DFT results

At the r2SCAN meta-GGA level, BaSb2O4 (P-1, No. 2) shows a formation energy of -1.90 eV per atom. At the r2SCAN meta-GGA level, Na2TiO3 (Cmc2_1, No. 36) shows a formation energy of -2.63 eV per atom. In experiments on Na2TiO3 (A), the formation enthalpy is -1576.1 kJ/mol (298 K).